Calculated properties

[r2SCAN on HSE06 geometries] diamond cubic silicon (Fd-3m), Mo at an interstitial site, charge +1, spin 1/2, about C3v symmetry, nucleus: Si with 4 Si at 2.35 to 2.46 Å and 1 Mo at 2.72 Å, 2.72 Å from the atom with the most spin, mean of 3 alike (remark: sensitive to the k-mesh; the isotropic part lacks core polarization): isotropic ²⁹Si hyperfine coupling a = -13.6 MHz, axial ²⁹Si hyperfine coupling b (A∥ = a + 2b) = -8.44 MHz